We ran r2SCAN meta-GGA on Zr3AlC (Cmcm) and found that its median phonon energy weighted by contribution to the resistivity at 77 K is 16 meV.
When SrPdIn (Pnma) is calculated with r2SCAN meta-GGA, the median phonon energy weighted by contribution to the resistivity at 77 K is 9.5 meV.
We ran DFT (PBEsol) on YRh4Si2 (Pnma) and found that its median phonon energy weighted by contribution to the resistivity at 77 K is 13 meV.
When Nb5AlP2 (I4/mcm, tetragonal) is calculated with r2SCAN meta-GGA, the median phonon energy weighted by contribution to the resistivity at 77 K is 20 meV.
We ran PBEsol + spin-orbit coupling on BiNiSe (P213, cubic) and found that its median phonon energy weighted by contribution to the resistivity at 77 K is 11 meV.
When CaCu4In (F-43m) is calculated with r2SCAN meta-GGA, the median phonon energy weighted by contribution to the resistivity at 77 K is 13 meV.
We ran r2SCAN meta-GGA on D022 TiAl3 and found that its median phonon energy weighted by contribution to the resistivity at 77 K is 25 meV.
When La4Rh7Bi6 (Im-3m) is calculated with r2SCAN meta-GGA, the median phonon energy weighted by contribution to the resistivity at 77 K is 8.2 meV.
We ran r2SCAN meta-GGA on YNiIn2 (Cmcm, orthorhombic) and found that its median phonon energy weighted by contribution to the resistivity at 77 K is 12 meV.
When ScTiCu4In2 (P4/mmm, tetragonal) is calculated with r2SCAN meta-GGA, the median phonon energy weighted by contribution to the resistivity at 77 K is 10 meV.
When In2Ti5N3 (R-3m) is calculated with r2SCAN meta-GGA, the median phonon energy weighted by contribution to the resistivity at 77 K is 24 meV.
We ran PBEsol + spin-orbit coupling on BaPt (P63/mmc, hexagonal) and found that its median phonon energy weighted by contribution to the resistivity at 77 K is 7.2 meV.
When Ta3Ga2 (P4/mbm, tetragonal) is calculated with PBEsol + spin-orbit coupling, the median phonon energy weighted by contribution to the resistivity at 77 K is 13 meV.
When Hf4CN3 (Pm-3m) is calculated with PBEsol + spin-orbit coupling, the median phonon energy weighted by contribution to the resistivity at 77 K is 15 meV.
When hcp Mg is calculated with r2SCAN meta-GGA, the median phonon energy weighted by contribution to the resistivity at 77 K is 18 meV.
We ran r2SCAN meta-GGA on Ti4NbC4 (I4/m, tetragonal) and found that its median phonon energy weighted by contribution to the resistivity at 77 K is 14 meV.